substitutional iridium on an tantalum site in a-Ir45Ta55, averaged over sites by r²SCAN (remark: this method missed its lab check; a learned potential made the glass; only 2 sites gave a value; sites were chosen for an easy hop of the host's atom) -> excess activation energy of vacancy-mediated hopping over Ta's own (hop barrier difference less vacancy binding) 1.00 eV
substitutional tungsten on an tantalum site in a-Ir45Ta55, averaged over sites by r²SCAN (remark: this method missed its lab check; a learned potential made the glass; only 2 sites gave a value; sites were chosen for an easy hop of the host's atom) -> excess activation energy of vacancy-mediated hopping over Ta's own (hop barrier difference less vacancy binding) 1.07 eV
Re on Ta's site in amorphous Ru50Ta50, mean over sites by r²SCAN (remark: this method missed its lab check; a learned potential made the glass; only 1 site gave a value; sites were chosen for an easy hop of the host's atom) -> excess activation energy of vacancy-mediated hopping over Ta's own (hop barrier difference less vacancy binding) 0.16 eV
B on Ta's site in amorphous Ru50Ta50, mean over sites by RPBE on r2SCAN geometries (remark: the same calculation in r2SCAN missed its lab check; a learned potential made the glass; some hops differ from the host atom's; only 1 site gave a value; sites were chosen for an easy hop of the host's atom) -> excess activation energy of vacancy-mediated hopping over Ta's own (hop barrier difference less vacancy binding) -0.58 eV
substitutional aluminum on an tantalum site in a-Ni50Ta50, averaged over sites by PBEsol on r2SCAN geometries (remark: the same calculation in r2SCAN missed its lab check; a learned potential made the glass; only 2 sites gave a value; sites were chosen for an easy hop of the host's atom) -> excess activation energy of vacancy-mediated hopping over Ta's own (hop barrier difference less vacancy binding) 0.10 eV
substitutional gold on an tantalum site in a-Ta4N5, averaged over sites by r²SCAN (remark: not checked against measurements; a learned potential made the glass; some hops differ from the host atom's; only 1 site gave a value; sites were chosen for an easy hop of the host's atom) -> excess activation energy of vacancy-mediated hopping over Ta's own (hop barrier difference less vacancy binding) 0.89 eV
substitutional ruthenium on an tantalum site in a-Ta50N32O18, averaged over sites by PBEsol on r2SCAN geometries (remark: not checked against measurements; a learned potential made the glass; the electronic state varies in some hops; some hops differ from the host atom's; sites were chosen for an easy hop of the host's atom) -> excess activation energy of vacancy-mediated hopping over Ta's own (hop barrier difference less vacancy binding) 0.68 eV
substitutional molybdenum on an tantalum site in a-Ta50N32O18, averaged over sites by RPBE on r2SCAN geometries (remark: not checked against measurements; a learned potential made the glass; the electronic state varies in some hops; some hops differ from the host atom's; sites were chosen for an easy hop of the host's atom) -> excess activation energy of vacancy-mediated hopping over Ta's own (hop barrier difference less vacancy binding) 0.41 eV
substitutional copper on an tantalum site in a-Ta4N5, averaged over sites by PBEsol on r2SCAN geometries (remark: not checked against measurements; a learned potential made the glass; some hops differ from the host atom's; only 1 site gave a value; sites were chosen for an easy hop of the host's atom) -> excess activation energy of vacancy-mediated hopping over Ta's own (hop barrier difference less vacancy binding) -0.05 eV
Ga on Ta's site in amorphous Ta4N5, mean over sites by RPBE on r2SCAN geometries (remark: not checked against measurements; a learned potential made the glass; only 1 site gave a value; sites were chosen for an easy hop of the host's atom) -> excess activation energy of vacancy-mediated hopping over Ta's own (hop barrier difference less vacancy binding) -0.58 eV
Ru on Ta's site in amorphous Ru50Ta50, mean over sites by r²SCAN (remark: this method missed its lab check; a learned potential made the glass; only 1 site gave a value; sites were chosen for an easy hop of the host's atom) -> excess activation energy of vacancy-mediated hopping over Ta's own (hop barrier difference less vacancy binding) 0.28 eV
Mg on Ta's site in amorphous Ru50Ta50, mean over sites by RPBE on r2SCAN geometries (remark: the same calculation in r2SCAN missed its lab check; a learned potential made the glass; only 2 sites gave a value; sites were chosen for an easy hop of the host's atom) -> excess activation energy of vacancy-mediated hopping over Ta's own (hop barrier difference less vacancy binding) -0.66 eV
substitutional rhodium on an tantalum site in a-Ru50Ta50, averaged over sites by r²SCAN (remark: this method missed its lab check; a learned potential made the glass; only 2 sites gave a value; sites were chosen for an easy hop of the host's atom) -> excess activation energy of vacancy-mediated hopping over Ta's own (hop barrier difference less vacancy binding) 0.58 eV